Calculated properties

| Formula | Symmetry | Case | Functional | Remark | Result |
|---|---|---|---|---|---|
| rutile (TiO2) | - | Cr_{Ti}, charge 0, spin 1, about C2 symmetry, nucleus: O with 2 Ti at 1.90 to 1.91 Å and 1 Cr at 2.08 Å, 2.08 Å from the atom with the most spin | r²SCAN on HSE06 geometries | in a test radical the isotropic part was over 25% off the all-electron value | isotropic ¹⁷O hyperfine coupling a 0.94 MHz; axial ¹⁷O hyperfine coupling b (A∥ = a + 2b) 0.65 MHz |
| bare m-HfO2(-111) surface | - | O atom (in C3H9OSi; bonded to Si, and to Hf of the surface) of reacted SiMe3(OH) (split into C3H9OSi (on Hf) and H (on O)), at a coverage of 0.76/nm² | r²SCAN+rVV10 | other products may be lower | bond length O-Si 1.63 Å; bond length O-Hf (to the surface) 1.99 Å; height above the adsorbate-free surface's top heavy atom 0.6 Å |
| wurtzite GaN | P63mc | As on N's site next to F on N's site, net spin 1 μB at charge +1 and 0 μB at charge 0 | DD-r²SCAN + one-dimensional multiphonon theory with HSE06 coupling | one charge is never the lowest (negative U); from an extrapolated curve; such values missed their lab check badly, and real capture can be far faster | direct multiphonon capture cross-section at 300 K (hole capture at charge 0) 4.6e-20 cm² |
| wurtzite AlN | - | Pd_{Al}, total magnetic moment 2 μB for q = +1 and 3 μB for q = 0 | HSE06 | - | mass-weighted displacement ΔQ between the charge states (+1/0) 1.87 amu^½ Å; largest displacement of an atom between the charge states (+1/0) 0.22 Å |
| amorphous 1:1:2 indium-gallium-zinc oxide | - | O atom (of a hydroxyl; neighbours Zn at 1.90 Å (which has 4 O), Zn at 2.06 Å (4 O), In at 2.32 Å (6 O); H at 1.008 Å; 1.01 Å from the defect) at interstitial H (charge +1; as a hydroxyl; nearest metals Zn at 2.4 Å, Zn at 2.6 Å, Zn at 2.8 Å, Ga at 2.9 Å and In at 3.0 Å), 1 eV line broadening, absolute energy scale set by the measured peak of ZnO | LAK with a full core hole on r²SCAN geometries | not checked against measurements; a learned potential made the glass; includes a lasting rearrangement of the glass | peak cross-section of the O K-edge absorption (1st of 4 peaks) 1.06 Mb; peak cross-section of the O K-edge absorption (2nd of 4 peaks) 1.34 Mb; peak cross-section of the O K-edge absorption (3rd of 4 peaks) 0.56 Mb; peak cross-section of the O K-edge absorption (4th of 4 peaks) 0.43 Mb |
| amorphous 2:1:2 indium-gallium-zinc oxide | - | Zn atom (neighbours O at 1.95, 1.97, 2.03 and 2.07 Å; nearest metal Zn at 2.88 Å; 2.66 Å from the defect) at interstitial H (charge +1; as a hydroxyl; nearest metals In at 2.6 Å, Zn at 2.7 Å, In at 2.7 Å, Ga at 2.7 Å and In at 3.0 Å) | LAK on r²SCAN geometries | such values missed their lab check; a learned potential made the glass | quadrupole coupling C_Q of ⁶⁷Zn 31.5 MHz; field-gradient asymmetry η 0.65 |
| SiHCl3(ads) → SiHCl2(ads) + Cl(ads) on Si-terminated RhSi(011), MnP structure with axes b < a < c, at an F precoverage of 10.1 nm⁻² | - | periodic surface cell of 1.58 square nanometres | RPBE//rev-vdW-DF2 | the layer has a lower arrangement that the search missed; the surface itself rearranges; counts from the reactant's rearranged layer; the top may be too high, as its layer is in a higher form than the reactant's; may include a further rebuilding of the surface | energy of the transition state relative to the gas-phase reactant 3.33 eV |
| MgCl2 on GaS (antiparallel heterobilayer, AbbA CbA stacking) | - | site order bottom to top, uppercase = anion, coherently strained layers | optB86b-vdW | not checked against measurements | energy relative to AbbA BaC stacking -0.58 meV per unit cell; interlayer spacing between the facing atomic planes 3.122 Å; electrostatic potential step (vacuum above minus below) 116.8 mV; interlayer shear mode of rigid layers 18.6 cm-1; interlayer breathing mode of rigid layers 37.4 cm-1 |